Simulation summary

Q: What does rev-vdW-DF2 give for SiIOCH3 on Si-terminated HfSi(210) (b < c < a setting)?
A: The minimum adsorbate–surface O–Hf distance is 2.27 Å, the minimum adsorbate–surface Si–Hf distance is 2.58 Å, the minimum adsorbate–surface I–Hf distance is 3.00 Å, the adsorbate C–H bond length is 1.10 Å, the adsorbate C–O bond length is 1.44 Å and the adsorbate O–Si bond length is 1.75 Å.